Simulation summary

formula & space group & functional & remark & formation energy per atom [eV per atom] & measured \\
\hline
Sc-Pt-Zn compound ScPtZn & P$\bar{6}$2m, #189 & LDA & doubtful: it includes the strain energy of another functional's geometry & -0.9 & - \\
TaGe (tantalum germanide) & P$\bar{6}$m2, #187 & r²SCAN+D3(BJ)-ATM & - & -0.1 & - \\
KTlCu$_{2}$Cl$_{4}$ (potassium thallium copper chloride) & I222, #23 & SCAN & doubtful: it includes the strain energy of another functional's geometry & -1.1 & - \\
In$_{2}$GaBAs$_{4}$ & Pmm2, #25 & PET-OMAD-S (machine-learned potential) & - & 0.0 & - \\
SrCaLa4C2Sn2 & I4/mmm & HSE06 & - & -0.5 & - \\
AuGaS$_{2}$ (gold gallium sulfide) & I$\bar{4}$2d, #122 & rev-vdW-DF2 & - & -0.4 & - \\
corundum-type vanadium sesquioxide & - & r²SCAN+D3(BJ)-ATM & - & -2.7 & formation enthalpy -1228 kJ/mol (298 K) \\
InGaAlSbP$_{4}$ & Pm, #6 & PBEsol & - & -0.1 & - \\
Mg-Sc-Pd compound Mg$_{2}$ScPd$_{3}$ & P4/mmm, #123 & PET-OMAD-S (machine-learned potential) & - & -0.8 & - \\
KInS2 & I-4m2 & RPA@r²SCAN & - & -1.2 & - \\
Ba-Zn-In compound BaZn$_{3}$In & I4mm, #107 & SevenNet-l3i5 (machine-learned potential) & - & -0.3 & - \\
AgMn$_{2}$TlTe$_{4}$ (silver manganese thallium telluride) & I$\bar{4}$2m, #121 & LDA & doubtful: it includes the strain energy of another functional's geometry & 0.2 & - \\
Ag$_{2}$HgBr$_{2}$I$_{2}$ & P1, #1 & PET-OMat-S (machine-learned potential) & - & -0.5 & - \\
In$_{5}$AlSb$_{5}$As & P3m1, #156 & PET-OMAD-S (machine-learned potential) & - & -0.1 & - \\
Ti$_{3}$Ru$_{3}$Ir$_{2}$RhAl$_{3}$ & Imm2, #44 & PET-OMat-S (machine-learned potential) & - & -1.0 & - \\
MnOsSi$_{4}$ (manganese osmium silicide) & P4/mmm, #123 & MACE-MPA-0 (machine-learned potential) & - & -0.3 & - \\
Zr$_{4}$C$_{3}$O & Pm$\bar{3}$m, #221 & MS2 & - & -1.4 & - \\
Sr$_{2}$As$_{2}$O$_{2}$S$_{3}$ & C2/m, #12 & r2SCAN & - & -1.6 & - \\
LaZrCo$_{2}$Ge$_{2}$ (lanthanum zirconium cobalt germanide) & P$\bar{3}$m1, #164 & r²SCAN-L & doubtful: it includes the strain energy of another functional's geometry & -0.6 & - \\
BNbO$_{4}$ & F$\bar{4}$3m, #216 & LDA & - & -2.7 & - \\
Mo$_{3}$HfCN$_{3}$ & P4mm, #99 & MS1 & - & -0.4 & - \\
Mg2MoWSe8 & C2 & vdW-DF-cx & - & -0.5 & - \\
KLi$_{2}$P (potassium lithium phosphide) & R$\bar{3}$m, #166 & LDA & doubtful: it includes the strain energy of another functional's geometry & -0.6 & - \\
Sr$_{3}$Lu$_{4}$O$_{9}$ (strontium lutetium oxide) & R3, #146 & WC & doubtful: it includes the strain energy of another functional's geometry & -3.3 & - \\